First-principles data

r2SCAN run on Mg₃Sc₉O₂ (space group P3̄m1) finished: volume = 19.9 Å³ per atom